Crystal; Symmetry; System; Functional; Remark; Result
Co₂Ni₂Ru; C2/m, no. 12; (100)-oriented surface, t_film = 10.8 Å; AM05; -; work function 4.73 eV
Nb₃Sb₂Te₅; I-43m, no. 217; Ta(Nb), on 1 of 12 sublattice sites; r2SCAN; -; "lattice constant a 9.894 Å; mean distance from the doped site to its 9 nearest neighbours 2.929 Å; change in volume per atom -0.009 %"
NiPd₃; -; (0001) slab, around 9 Å in thickness; PBEsol; -; "lattice constant a 5.367 Å; mean distance to the nearest neighbour 2.624 Å; height between the outermost atoms 6.611 Å"
lead hexafluorozirconate; Cmme, no. 67; (110)-oriented surface, t_film = 15.6 Å; r2SCAN; -; electron affinity 2.94 eV
GaAl4As2Sb3; R3m; Zn substituting for Ga, 25% Zn; LDA; doubtful; "net spin moment of the cell 0.496 μB; largest spin moment on one atom 0.085 μB"
Ge₂Nb₅Sn; Fmmm, no. 69; neutral Snᵢ, supercell size: 32 atoms, reference: pure elements; HSE06; doubtful: it includes the strain energy of another functional's geometry; formation energy 5.12 eV
Ag₅Co₄Cu₃; P3m1, no. 156; -; HSE06; doubtful; formation energy 0.09 eV/atom
BeCN₂; I-4m2, no. 119; (100)-oriented surface, t_film = 5.9 Å; r2SCAN; -; electron affinity 1.68 eV
AsF₅ORb₂; I4mm, no. 107; (100)-oriented surface, t_film = 11.8 Å; HSE06; -; theoretical band gap 5.40 eV
HgSe₆Zn₅; P1, no. 1; -; HSE06; -; "theoretical widest gap near the Fermi level 1.719 eV; theoretical gap between filled and empty levels 1.719 eV"
FeLa₂LiO₆; R-3, no. 148; Br(Li), on 1 of 4 sublattice sites; r2SCAN; not the ground state; "lattice constant a 5.544 Å; lattice constant c 13.26 Å; mean distance from the doped site to its 6 nearest neighbours 1.965 Å; change in volume per atom 4.912 %"
Pt₂ScZn; P4/mmm, no. 123; neutral Vac(Sc), supercell size: 32 atoms, reference: pure elements; r2SCAN; -; formation energy 4.19 eV
LiNa₂S₄Ta; P-42m, no. 111; Zr(Ta), on 1 of 4 sublattice sites; r2SCAN; -; "net spin moment of the cell 1 μB; largest spin moment on one atom 0.145 μB"
AlN₃Sc₂; C2/m, no. 12; -; MACE-MPA-0 (machine-learned potential); -; bulk modulus 222 GPa
Y6TaO12; R-3; -; vdW-DF-C09; doubtful: it includes the strain energy of another functional's geometry; formation energy -3.79 eV/atom
MgTiZn6; P4/mmm; Cd substituting for Mg, 1 in 4; PBEsol; -; substitution energy 0.44 eV